{"formula": "clean W(110) surface", "case": "reaction [C6H5N]H* + HfCl4 → [C6H5N]HfCl3* + HCl at a full inhibitor layer of aniline (bound by aniline → C6H6N* + ½ H2; 2.7 per nm²), less one molecule per cell,, slab cell with a surface area of 1.48 nm²", "xc": "r2SCAN+rVV10", "remark": "not checked against measurements", "reaction energy between isolated reactants and isolated products [eV]": -0.94}
{"formula": "amorphous WO3 with 4.1 OH per nm² (a model of tungsten's native oxide), carrying the product of O-H* + Ru(EtCp)(dmpd) → O-Ru(EtCp)* + Hdmpd", "case": "reaction Ru(EtCp)* + H2 → RuH* + EtCpH, slab cell with a surface area of 1.46 nm²", "xc": "rev-vdW-DF2//r2SCAN+rVV10", "remark": "not checked against measurements; a structure isn't fully relaxed; one patch of a glass that a learned potential made; the precursor's own reaction is doubtful", "reaction energy between isolated reactants and isolated products [eV]": 3.57, "product desorption energy [eV]": 3.52}